Calculated properties

At the AM05 level, La2Pd3IrSi4 [P4mm] shows a DOS within ~0.2 eV of EF of 0.560 states/eV per atom.
At the GGA-PBE level, fluorite-type CoSi2 [Fm-3m] shows a DOS within ~0.2 eV of EF of 0.350 states/eV per atom and an average Fermi velocity of 7.376 10⁵ m/s.
At the GGA-PBE level, TiTa2Nb2N5 [R3m] shows a DOS within ~0.2 eV of EF of 0.461 states/eV per atom.
According to GGA-PBEsol, δ-AuSn [P63/mmc] (+2% equibiaxial strain in (10-10)) has a DOS within ~0.2 eV of EF of 0.327 states/eV per atom, an average Fermi velocity of 11.26 10⁵ m/s and an average in-plane normal stress (+ tensile, − compressive) of 1.539 GPa.
At the GGA-PBE level, Ni2Pd2GeSi3 [Pm] shows a DOS within ~0.2 eV of EF of 0.311 states/eV per atom.
At the MS2 level, IrPtGeSi [P21/m] shows a DOS within ~0.2 eV of EF of 0.147 states/eV per atom.
At the optB88-vdW level, BaCaNb2O6 [P4/mmm] (under uniaxial strain of +0.75% in the [100] direction) (remark: doubtful) shows a DOS within ~0.2 eV of EF of 0.251 states/eV per atom.
According to r²SCAN, LaRu2P2 [I4/mmm] (+1.2% equibiaxial strain in (110)) has a DOS within ~0.2 eV of EF of 0.528 states/eV per atom, an E(ε) − E(0) of 4.294 meV/atom and an average in-plane normal stress (+ tensile, − compressive) of 3.178 GPa.
At the LDA level, AlCoPtNi [Pmmm] (under uniaxial strain of +2% in the [001] direction) shows a DOS within ~0.2 eV of EF of 1.123 states/eV per atom, an average Fermi velocity of 2.267 10⁵ m/s, a degree of spin polarisation around EF of -50.18 % and a highest spin moment of any atom of 1.142 μ_B.
According to GGA-PBEsol, WGeSi [Cm] (under uniaxial strain of +3% in the [010] direction) (remark: doubtful) has a DOS within ~0.2 eV of EF of 0.131 states/eV per atom.
At the r²SCAN level, KCrBr3 [Pm-3m] shows a DOS within ~0.2 eV of EF of 0.152 states/eV per atom, a degree of spin polarisation around EF of 100 % and a highest spin moment of any atom of 3.824 μ_B.
At the rSCAN level, TiNbN2 [P-6m2] (at 4 GPa) shows a DOS within ~0.2 eV of EF of 0.451 states/eV per atom and an average Fermi velocity of 3.687 10⁵ m/s.